[HSE06] ZnO (zinc(II) oxide), nitrogen substitutional on oxygen adjacent to a sulfur substitutional on oxygen, charge +2, spin 1/2, about C1 symmetry, nucleus: Zn with 3 O at 1.92 to 1.95 Å and 1 S at 2.33 Å, 3.24 Å from the atom with the most spin (remark: the isotropic part lacks core polarization): smallest-magnitude principal value of the ⁶⁷Zn hyperfine tensor = -4.05 MHz, intermediate-magnitude principal value of the ⁶⁷Zn hyperfine tensor = -6.07 MHz, zinc-67 hyperfine interaction along the principal axis of strongest coupling = -6.71 MHz